formula; case; functional; remark; result
interface-adjacent O interstitial in the Al2SiO5/GaN(0001) heterostructure; 3.1 Å into the amorphous Al2SiO5 from interface 2, the N face, (000-1), of GaN against Al2SiO5, bonded to 1 Al + 1 O at charge +1, bonded to 1 Al + 1 Si at charge -2; TASK; "one site in one model; a metastable level in HSE06; the defect moves or rebonds away from this site; the same calculation in HSE06 missed its lab check"; ε(0/-1) − E_VBM, GaN 1.26 eV
N vacancy with added H and F near the interface of Si3N4 on the polar faces of GaN; 1.4 Å into the GaN from interface 1, the Ga face, (0001), of GaN against Si3N4; DFT-HSE06; "one site in one model; this method missed its lab check"; ε(+3/+1) − E_VBM, GaN 2.05 eV
substitutional N on the O site near the interface of Al2O3 on GaN(0001); 1.8 Å into the amorphous Al2O3 from interface 2, the N face, (000-1), of GaN against Al2O3, at a site bonded to 3 Al; HISS; "one site in one model; one charge is only metastable; includes a wider rearrangement of the stack; the same calculation in HSE06 missed its lab check"; ε(+3/+2) − E_VBM, GaN -0.17 eV
an N vacancy near the interface of SiO2 on GaN(1-100); 3.3 Å into the GaN from interface 1, at a site bonded to 4 Ga; DFT-HSE06; "one site in one model; this method missed its lab check"; "ε(+3/+1) − E_VBM, GaN 0.58 eV; EC − Et (+3/+1, GaN) 2.63 eV; +3/+1 CTL referenced to the VBM of amorphous SiO2 1.47 eV; CTL (+3/+1) depth below the a-SiO2 CBM 6.00 eV; ε(+1/0) − E_VBM, GaN 3.03 eV; EC − Et (+1/0, GaN) 0.18 eV"